First-principles data

Formula  Case  Method  Remark  Site-projected s spin magnetisation (PAW sphere) [electrons]  p-projected spin density integrated over the atomic PAW sphere [electrons]  Spin-up minus spin-down d occupation in the atom's PAW sphere [electrons]
low-density amorphous structure of InGaZnO₄ at 4.75 grams per cubic centimetre  In atom (neighbours O at 2.11, 2.13, 2.20, 2.24, 2.25 and 2.38 Å; nearest metal Ga at 3.04 Å; 3.68 Å from the defect) at interstitial H (charge 0; as a hydroxyl; nearest metals Ga at 2.4 Å, Zn at 2.6 Å, In at 2.7 Å, Ga at 3.2 Å and Zn at 3.2 Å)  LAK on r²SCAN geometries  a learned potential made the glass; it may ionize in a larger cell  0.007  0.000  0.001